Calculations on ordered Ta2W0.5Mo0.5(110) (P4/mmm, #123) (film thickness 9.1 Å) with PBEsol yield a WF of 4.75 eV.